PBEsol gives UCoAl in P-62m ((0001) in-plane biaxial strain of +0.75%) a strain normal to the (0001) plane of -0.701 %. r2SCAN predicts that Tl4MnSnF12 in R-3m ((0001) in-plane biaxial strain of +0.5%) has a strain normal to the (0001) plane of -0.614 %. r2SCAN predicts that Mg2Y3Sn in P-3m1 ((0001) in-plane biaxial strain of -1.2%) has a strain normal to the (0001) plane of 0.357 %. PBEsol predicts that FeCo3Ni3 in P63/m ((0001) in-plane biaxial strain of -2.4%) has a strain normal to the (0001) plane of 1.397 %.